vacancy-ordered double perovskite Cs2SnCl6 (Fm-3m) | r²SCAN | volumetric mass density: 3.46 g/cm^3 | energy above the convex hull of competing phases: -85 meV per atom | cohesive energy: 3.18 eV atom⁻¹
trigonal AlLa3O9Sc2 (P-3c1) | r²SCAN | volumetric mass density: 6.02 g/cm^3 | energy above the convex hull of competing phases: 31 meV per atom | cohesive energy: 6.99 eV atom⁻¹
orthorhombic N4Sn2TaY (Pbca) | r2SCAN+rVV10 | volumetric mass density: 7.38 g/cm^3 | energy above the convex hull of competing phases: 73 meV per atom | cohesive energy: 5.76 eV atom⁻¹
hexagonal LiPZn (P6_3/mmc) | r²SCAN | volumetric mass density: 3.45 g/cm^3 | energy above the convex hull of competing phases: 113 meV per atom | cohesive energy: 2.69 eV atom⁻¹